DFT results

[HSE06] Bi₃SbTe₆, two-dimensional crystal: electron affinity = 4.41 eV
[PBEsol] orthorhombic perovskite BaZrS₃, (001) surface, 13.9 Å thick layer: electron affinity = 4.79 eV
[PBEsol] Ca₂NCl in R-3m, no. 166, (11-20) surface, 9.0 Å thick layer: electron affinity = 1.77 eV
[HSE06] SnSb2Te4, sheet: electron affinity = 4.17 eV
[PBEsol] BiP in R3m, no. 160, (11-20) surface, 6.1 Å thick layer: electron affinity = 4.34 eV
[LDA+SOC] Al₂TeSe in R3m, no. 160, two-dimensional crystal, N = 4 layers (remark: doubtful): electron affinity = 4.55 eV
[LAK] B₂NP in R3m, no. 160, (11-20) surface, 8.7 Å thick layer: electron affinity = 4.29 eV
[LDA] MgHgI₄ in P2₁/m, no. 11, two-dimensional crystal, N = 2 layers: electron affinity = 4.45 eV
[PBE] MgLa₂TiO₆ in P2₁/c, no. 14, (010) surface, 8.5 Å thick layer: electron affinity = 2.72 eV
[r2SCAN] Ca₂NI in R-3m, no. 166, (11-20) surface, 7.5 Å thick layer: electron affinity = 1.77 eV
[rVV10] Bi₃SbAs₂Se₃Te₆, two-dimensional crystal (remark: doubtful): electron affinity = 5.06 eV
[PBE] KSbO₃ in R-3, no. 148, (11-20) surface, 5.5 Å thick layer: electron affinity = 3.71 eV